Mg3ZrPt2 (space group Pmc21), neutral Mg_{Pt} (next to 5 Mg and 4 Zr), 24-atom simulation cell | HSE12s | density of states within about 0.4 eV of the Fermi level 0.438 states/eV per atom
HfSnO4 (space group Pmmm), Bi_{Hf} (site 2 of 2), 1/4 substitution | WC (remark: doubtful) | computed widest gap near the Fermi level 0.838 eV
Nb4Ni3Pt (space group Fmm2) | PET-OMat-S (machine-learned potential) | highest zone-centre vibration of the computed cell 259.4 cm⁻¹
famatinite-type In0.25Ga0.75N, neutral Ga_{In}, vs. pure elements, 32 atoms/cell | r²SCAN | defect formation energy -1.08 eV
Pd5CdP (space group P4/mmm), As_{P}, 1/4 substitution | r²SCAN | density of states within about 0.4 eV of the Fermi level 0.371 states/eV per atom
(010)-oriented NbCuTe2 surface (space group P21/m), 3.8 Å thin film | r²SCAN | mean distance to the nearest neighbour 2.587 Å | distance between the film's outermost nuclei 3.895 Å | shortest distance between two atoms 2.544 Å
W2SO5 (space group P4mm) | GGA-PBEsol (remark: doubtful: the cell and its end members may not have kept one structure) | energy of mixing from WO3 and WS3 in the P4/nmm structure 38.47 meV/atom
MgZr, slab cut parallel to the (001) plane, approximately 10 Å thick, {100} in cubic notation | EV93 | density of states within about 0.2 eV of the Fermi level 1.256 states/eV per atom
Li2NiO3 (space group C2/m), Co substituting for Ni, 1 in 12 | HSE | computed widest gap near the Fermi level 2.878 eV | computed gap between filled and empty levels 2.878 eV | net spin moment of the cell 1 μB | largest spin moment on one atom 0.984 μB
RaPtBiO6 (space group P312) | r²SCAN | lattice constant a 5.456 Å | lattice constant c 5.954 Å
WC-type HfS (space group P-6m2) | GGA-PBEsol | energy of formation -1.66 eV per atom
CsRb2Ag3P2 (space group R-3m) | r²SCAN | volume 29.5 Å³ per atom